Simulation summary

[PET-MAD-S 1.6 (machine-learned potential)] KYF4 (P4/mmm): bulk modulus B = 71 GPa
[r2SCAN+D3(BJ)] Mo3S6Te2Ti (P3m1, no. 156), (0001) plane strained biaxially by +3% (remark: without LO-TO splitting): highest optical phonon frequency at Γ = 423 cm-1
[PET-OMAD-S+D3(BJ) (machine-learned potential)] GePTe3 (R-3), -3% biaxial strain in the (0001) plane: strain energy per atom = 12.32 meV per atom, mean biaxial stress (tension positive) = -2.634 GPa
[PET-OMat-S (machine-learned potential)] C3CrSiTa (P3m1, no. 156): frequency of the lowest Γ-point optical mode (negative values denote imaginary frequencies) = 90.69 cm-1